Calculated properties

According to DFT (PBEsol), the (11-20) surface of Ni3Cu [R-3m] (6.2 Å film) has a surface energy γ of 2.54 J/m2. At the r2SCAN meta-GGA level, hexagonal Zr$_3$IrGa$_5$(10-10) [P-62m, no. 189] (thickness t = 23.0 Å) shows a surface energy γ of 1.51 J/m2. According to OFR2, tetragonal CaCuPtGe$_2$(100) [I-4m2, no. 119] (thickness t = 8.4 Å) (remark: doubtful: it includes the strain energy of another functional's geometry) has a surface energy γ of 1.03 J/m2. According to HISS, the (0001) surface of Pd2TeSe6 [P-31m] (4.8 Å film) (remark: doubtful: it includes the strain energy of another functional's geometry) has a surface energy γ of 0.02 J/m2.